Calculated properties

## rutile (titanium dioxide), Ir incorporated on the Ti sublattice, charge 0, spin 1/2, about C2h symmetry, nucleus: Ir with 6 O at 1.96 to 2.02 Å, part of the defect and with the most spin
PBEsol on HSE06 geometries results
remark: transition-metal guests' couplings missed their lab check; much of the isotropic part may be the PAW potential's error; the PAW potential made test molecules' isotropic parts too large; the orbital term is left out, and may be large; the isotropic part lacks core polarization
isotropic ¹⁹³Ir hyperfine coupling a: -42.2 MHz